Simulation summary

Formula  Case  Method  Remark  Etch product desorption energy [eV]
(100) ScF3 at the fivefold site  reaction Sc(Me2amd)3* → Sc vacancy + Sc(Me2amd)3(g) (Me2amd = N,N'-dimethylacetamidinate) at a top Sc atom (originally bonded to 5 F), periodic surface cell, 1.62 nm² in area  RPBE//r2SCAN+rVV10  not checked against measurements; a state may be metastable; includes a rearrangement of the surface; the vacancy's form may be peculiar to r2SCAN+rVV10  0.54